Calculated properties

Q: What does harmonic transition-state theory on rev-vdW-DF2 give for NCHCHN(a) → CHCHN(a) + N(a) on NiAl(110)-Al/Ni (remark: this method missed its lab check on barriers)?
A: The log10 of the rate constant of the forward reaction in s⁻¹ at 200 °C is -5.6, the log10 of the rate constant of the forward reaction in s⁻¹ at 300 °C is -2.4, the log10 of the rate constant of the forward reaction in s⁻¹ at 400 °C is -0.1 and the lg(k_rev/s⁻¹) at 300 °C, site-normalised, unit coverages is 1.5.

Task: estimate the r2SCAN+rVV10 result for the etch step HBr(g) → Br (on 3 W) + H (on 3 W) (HBr breaking its H-Br bond) on clean W(110) (surface unit cell of 1.13 nm²) (remark: not checked against measurements; no saddle was found; the barrier from the intact adsorbed state is unknown).
Answer: ΔE‡ relative to the initial state 0.00 eV

Q: What does optB88-vdW on rev-vdW-DF2 geometries give for an ordered monolayer of the phosphonic acid C6H7O3P (R-PO(OH)2 → RPO3* + H2, R = phenyl) on clean Ru(0001) (coverage 3.17 molecules nm⁻², 1 per surface cell) (remark: not checked against measurements)?
A: The energy change per molecule on reaction of the gas with the uncoated surface (negative if energy is released) is -2.29 eV.

Task: estimate the hybrid DFT (HSE06) result for interstitial C in alpha-quartz SiO2 in P3221 (net spin 0 μB at charge +2 and 1 μB at charge +1) (remark: the same atoms are lower as another defect; one charge is never the lowest (negative U)).
Answer: E(2+/+) - E_VBM 2.96 eV and E_CBM - E(2+/+) 4.87 eV